Calculated properties

Q: What does LAK on r²SCAN geometries give for bulk GaAs (F-43m) in which 1.56% of the arsenic sites are occupied by sulfur (impurity density 3.4×10²⁰ cm⁻³) (neutral dopants in a periodic supercell, undoped r2SCAN lattice parameters, without SOC) (remark: not checked against measurements; the sampled k-points may miss some valleys)?
A: The height of the Fermi level above the conduction band bottom in the undoped crystal with the same free-electron density and a uniform neutralising background is 0.479 eV.

Q: What does HSE06-D3(BJ)//r²SCAN+rVV10 give for the reaction H* + H* → H2(g) (recombinative desorption) at the two atoms of one dimer (Si-H and Si-H) on H-covered Si(001)-2×1, with one C atom in the nearest like top site that isn't bonded to the site (2.36 nm² cell) (remark: r2SCAN+rVV10 missed its lab check on barriers)?
A: The activation energy is 2.62 eV and the reverse barrier from the adsorbed products is 0.52 eV.

Q: What does ωB97M-V//r²SCAN+rVV10 give for TiCl4 adsorbed on chlorinated monoclinic HfO2(-111), with 2.3 terminal Cl and 6.9 bridging Cl per nm² (coverage 0.76 per nm², intact) (remark: not checked against measurements)?
A: The energy of adsorption, negative when adsorption is favorable is -0.44 eV.

Task: estimate the r²SCAN with semicore states result for an O atom (bonded to 1 In and 2 Ga at 1.78 to 2.05 Å) in amorphous InGaZnO4 (cooled at 270 K/ps) (defect-free, quenched sample 8) (remark: such values missed their lab check; a learned potential made the glass; the sign means little, as η is near 1).
Answer: ¹⁷O quadrupole coupling constant (C_Q) -5.27 MHz

Q: What does B2GP-PLYP-D3(BJ)//ωB97X-D3(BJ) give for gaseous LaF2 (name: lanthanum difluoride) (remark: not checked against measurements)?
A: The vertical electron affinity (VEA) is 0.96 eV.

Task: estimate the r2SCAN result for nitrogen substituting for oxygen in amorphous indium gallium zinc oxide (In:Ga:Zn = 1:1:2) (in place of an O atom that had two Ga neighbors at 1.84 and 1.88 Å and one Zn neighbor at 1.97 Å) (remark: a learned potential made the glass; not checked against measurements, and a related check on crystals missed; a single hole may be bound too weakly; one site in one model).
Answer: transition level ε(0/1-) measured down from the CBM 0.19 eV and transition level ε(0/1-) measured from the VBM 1.18 eV

Q: What does PBEsol on r²SCAN geometries give for Cu on Ta's site in Ta2C in P-3m1 (rich limits set by the pure elements or spontaneous vacancies, ignoring other compounds) (remark: not checked against measurements)?
A: The heat of solution of bulk copper at the Ta-rich limit is 3.48 eV and the heat of solution of bulk copper at the C-rich limit is 2.48 eV.

Task: estimate the rev-vdW-DF2 result for the band of the symmetric Si-H stretch of SiH3 bonded to Sn (one mode per cell) at the reacting site after the step SiH4(g) → SiH3* + H* (at the two atoms of one dimer (bare Si and bare Sn)) on clean Si(001)-2×1 (2.4 nm² cell) (remark: the product may have lower forms).
Answer: ν̃_harm 2124 cm⁻¹

Q: What does r²SCAN+rVV10//rev-vdW-DF2 give for an adlayer of dmbd on Ru(10-15) (1.35 nm² cell, dmbd: 2,3-dimethylbutadiene) (remark: not checked against measurements)?
A: The average adsorption energy per adsorbate at a coverage of 0.7 nm⁻² (negative if bound) is -3.59 eV, the average adsorption energy per adsorbate at a coverage of 1.5 nm⁻² (negative if bound) is -3.44 eV, the average adsorption energy per adsorbate at a coverage of 2.2 nm⁻² (negative if bound) is -2.96 eV and the average adsorption energy per adsorbate at a coverage of 3.0 nm⁻² (negative if bound) is -2.66 eV.

Q: What does ωB97M-V//ωB97X-D3(BJ) give for the removal of PH3 from gaseous NbCl5(PH3) to leave NbCl5 (remark: not checked against measurements)?
A: The BDE at 0 K is 0.54 eV.

Task: estimate the r²SCAN+rVV10//rev-vdW-DF2 result for Hf(HI)(NH)I adsorbed on Hf/N-terminated HfN(100) (remark: the same calculation in rev-vdW-DF2 missed its lab check; the program warned about an electronic state; some starts fell apart, so it may be short-lived).
Answer: ΔE_form (ref. Hf(s), HI(g), NH3(g), H2(g)) -4.34 eV

Task: estimate the detailed balance with unit sticking on rev-vdW-DF2 result for Mo(111) with adsorbed SiHF3 (remark: this method missed its lab check on binding energies; some starts fell apart, so it may be short-lived).
Answer: log10(k_des/s⁻¹) at 200 °C 12.4, log10(k_des/s⁻¹) at 300 °C 12.8 and log10(k_des/s⁻¹) at 400 °C 13.0

Q: What does optB88-vdW//r²SCAN+rVV10 give for the reaction [C4H9O3P]H* + HfI4 → [C4H9O3P]HfI3* + HI at a full inhibitor layer of butylphosphonic acid (bound by BuPO3H2 + OH* → PC4H10O3* + H2O; 3.4 per nm²) on amorphous SiO2 with 4.1 OH per nm² (1.45 nm² cell) (remark: not checked against measurements; one patch of a glass that a learned potential made; the slab has a lower form)?
A: The transition-state level, with the zero of energy at the separated reactants is -1.55 eV and the activation barrier from the adsorbed state is 0.14 eV.

Task: estimate the HSE06 result for Te_Mo defect in a free-standing 2H-MoTe2 monolayer (remark: such values missed their lab check).
Answer: transition level ε(0/1-) measured from the VBM 0.82 eV, transition level ε(0/1-) measured down from the CBM 0.75 eV and vacuum-aligned ε(0/-1) -4.39 eV

Q: What does r2SCAN give for Cu on Be's site in wurtzite BeO in P63mc (remark: this charge state isn't settled)?
A: The distance between Cu and its nearest neighbor O in the +2 charge state is 1.81 Å and the Cu off-site displacement, q = +2 is 0.29 Å.

Task: estimate the PBEsol result for Ir substituting for Al at the Σ3 (112)[1-10] symmetric tilt grain boundary in CsCl-type IrAl (one antisite atom per 0.88 nm²) (remark: not checked against measurements).
Answer: Rice-Wang change in work of separation per antisite atom, with the antisite atom at its most stable site on either fracture surface (negative = embrittling) 0.58 eV

Q: What does PBE0-D3(BJ)/SMD//B3LYP-D4 with 12 explicit outer waters give for the aqueous-phase ligand substitution step [Co(NH3)4(H2O)2]²⁺ + NH3 ⇄ [Co(NH3)5(H2O)]²⁺ + H2O (remark: the same calculation in ωB97M-V/SMD missed its lab check; the method's mean absolute error on like measurements is 2.2 log units)?
A: The log K for binding at 25 °C is 0.6.

Q: What does optB88-vdW//rev-vdW-DF2 give for the reaction CNH* → NH* + C* on N-terminated ε-TaN(10-11) (remark: not checked against measurements)?
A: The reaction energy for separately adsorbed reactants and products is -0.59 eV.

Q: What does rev-vdW-DF2 give for the reaction C2* → 2 C* on Co/Si-terminated CoSi(100) (remark: not checked against measurements; the surface itself rearranges)?
A: The reaction energy for separately adsorbed reactants and products is 1.18 eV.

Q: What does PBEsol on r²SCAN+rVV10 geometries give for a free-standing (110) film of 10 cation layers cut from zinc blende (F-43m) AlN (Miller indices referred to a 4.4 × 4.4 × 4.4 Å cell, 2×2 surface cell, 5 H2O adsorbed per 54 Å² cell on each surface) (remark: not checked against measurements; sensitive to the arrangement of H)?
A: The absolute vacuum-level difference between the two surfaces is 0.00 eV.

Task: estimate the optB88-vdW//rev-vdW-DF2 result for the fragmentation of Ti(CH3C(CH2)CH3)Br3 into TiBr3 and CH3C(CH2)CH3 (all adsorbed) on the aluminum-terminated (110) facet of Al3Ti (remark: this method puts whole depositions too far uphill; the program warned about an electronic state).
Answer: reaction energy for separately adsorbed reactants and products 0.04 eV

Q: What does harmonic transition-state theory on optB88-vdW//rev-vdW-DF2 give for the surface reaction TaF* + H* → Ta* + HF* on the Si-terminated TaSi2(10-12) surface (remark: the same calculation in rev-vdW-DF2 missed its lab check on barriers; only an estimate, as no saddle converged)?
A: The log10 k_fwd (s⁻¹ per site, unit coverages) at 200 °C is -14.8, the log10 k_fwd (s⁻¹ per site, unit coverages) at 300 °C is -9.5 and the log10 k_fwd (s⁻¹ per site, unit coverages) at 400 °C is -5.8.

Q: What does LC-ωPBE-D3(BJ)/SMD//B3LYP-D4 with no outer waters give for the aqueous conversion of [Fe(C2O4)(OH)(H2O)3] (octahedral, sextet, ligand bound by 2 carboxyl O) to [Fe(C2O4)(OH)(H2O)2] (trigonal bipyramidal, sextet, ligand bound by 2 carboxyl O) (balanced by liquid water; ligand, in any protonation state: oxalate) (remark: not checked against measurements)?
A: The standard free energy change ΔG° at 25 °C is 2.8 kJ mol⁻¹.

Q: What does r²SCAN on r²SCAN+rVV10 geometries give for Mg in place of Al paired with O in place of N at the 180° domain wall on (11-20) in wurtzite AlN (the armchair inversion boundary, charge 0, defect at (0.333, 0.667, 0) and (0.333, 0.667, -0.5) of the non-polar parent's cell, one defect per 107 Å² of wall, wall moving held flat) (remark: not checked against measurements)?
A: The activation energy for the domain wall to step through the defect (easier direction) is 1.637 eV, the barrier to the wall stepping through the defect in the less favourable direction is 1.922 eV, the ΔE_barrier for the DW to pass the defect, overall, easier direction is 2.130 eV, the highest overall energy barrier for domain-wall motion past the defect in the harder direction is 2.628 eV and the pristine-wall migration barrier for the same area of wall is 2.048 eV.

Task: estimate the r2SCAN result for copper substituting for gallium (Cu(Ga)) in beta-Ga2O3 in C2/m, monoclinic (energetically preferred configuration in each charge state) (remark: not checked against measurements).
Answer: relaxation volume at charge +1, Fermi level at the top of the valence band -0.6 Å³ and relaxation volume of the defect with charge +1, electron chemical potential at the CBM 6.6 Å³

Task: estimate the rev-vdW-DF2 result for Sc adatom on free-standing 1H-TaS2 monolayer with a Ta monovacancy (at the site where it adsorbs).
Answer: Sc Bader charge 1.67 e, Hirshfeld magnetic moment of Sc 0.00 Bohr magnetons, total magnetic moment 0 Bohr magnetons, d_min(Sc–S) 2.55 Å and d_min(Sc–Ta) 3.38 Å

Task: estimate the optB88-vdW//rev-vdW-DF2 result for the reaction TiCpNCl2* + H* → TiCpNCl* + HCl* on N/Ti-terminated TiN(100) (remark: the same calculation in rev-vdW-DF2 missed its lab check; a lower minimum lies just before the saddle; probably too high; only an estimate, as no saddle converged; a reactant or product has no intact minimum).
Answer: activation energy E_a (reference: reactants adsorbed separately) 2.22 eV

Q: What does DD-r²SCAN give for Li on Ga's site next to interstitial H in wurtzite GaN in P63mc (net spin 2 μB at charge +1 and 1 μB at charge 0) (remark: from an extrapolated curve; such values missed their lab check)?
A: The Franck–Condon shift d_FC in charge state +1, from the geometry of charge state 0 is 0.64 eV and the electron–phonon coupling strength (Huang–Rhys factor) in charge state +1, from the geometry of charge state 0 is 16.

Task: estimate the HSE06 on r²SCAN geometries result for a Zn atom (bonded to 5 O; 3.84 Å from the defect) at an O vacancy (charge +2; the missing O was bonded to 2 In and 1 Zn; nearest metals Zn at 2.1 Å, In at 2.4 Å, In at 2.4 Å, Zn at 3.0 Å and In at 3.3 Å) in amorphous oxide with a metal composition of In:Ga:Zn = 5:1:6 (remark: such values missed their lab check; a learned potential made the glass; includes a lasting rearrangement of the glass).
Answer: C_Q(⁶⁷Zn) 14.5 MHz

Task: estimate the optB88-vdW//rev-vdW-DF2 result for the reaction SiCl2F2* → SiCl2F* + F* on Si-terminated tetragonal WSi2(112) (remark: the same calculation in rev-vdW-DF2 missed its lab check).
Answer: reaction barrier measured from the adsorbed reactant 1.06 eV and TS energy vs. gas-phase reactant 0.64 eV

Task: estimate the scalar-relativistic LDA result for an isolated pair of neutral Tc and I atoms (lowest electronic state found, classical scattering by the repulsive part of the potential, by centre-of-mass energy) (remark: not checked against measurements).
Answer: momentum transfer cross-section σ_mt at a collision energy of 100 eV 5.45 Å², momentum transfer cross-section σ_mt at a collision energy of 300 eV 3.51 Å², momentum transfer cross-section σ_mt at a collision energy of 1000 eV 1.94 Å² and momentum transfer cross-section σ_mt at a collision energy of 3000 eV 1.05 Å²

Q: What does r²SCAN+rVV10 give for substitutional S at the W site in a freestanding 2H-WS2 monolayer under a tensile biaxial strain of 2% (remark: not checked against measurements)?
A: The formation energy when neutral (from α-S and bcc W) is 5.75 eV, the E^f(q = 0) at the W-rich limit is 7.00 eV and the E^f(q = 0) at the S-rich limit is 3.24 eV.